Computed values

Crystal	Symmetry	Method	Remark	E$_f$ [eV per atom]
RhBi$_2$	P2$_1$/c	DFT (r2SCAN)	-	-0.2
Al$_2$Te$_5$	Cmc2$_1$	r2SCAN+rVV10	-	-0.4
Y$_5$CuTe$_4$	I4/m	DFT (LDA)	doubtful: it includes the strain energy of another functional's geometry	-1.2
Fe5Al8	I-43m	WC	doubtful: it includes the strain energy of another functional's geometry	-0.3
Mo$_2$IrPt$_5$	Amm2	OFR2	-	-0.2
SrLaAgSe$_3$	P2$_1$/m	vdW-DF3-opt2	doubtful: it includes the strain energy of another functional's geometry	-1.6
ScPdSi	Pnma	SevenNet-l3i5 (machine-learned potential)	-	-1.0
CaB$_2$N$_3$H$_{13}$	P2$_1$/c	rMS-RPBEl	doubtful: it includes the strain energy of another functional's geometry	-0.3
TiNi$_{12}$Sb$_3$	P4/mmm	r2SCAN+rVV10	-	-0.2
TaSn3SSe7	Pm	r2SCAN+D3(BJ)	-	-0.6
W$_4$SeS$_2$Te$_5$	Cm	PET-OMat-S (machine-learned potential)	doubtful: it includes the strain energy of another functional's geometry	-0.3
Sc$_2$Se$_2$Te	Immm	DFT-PBEsol	-	-1.5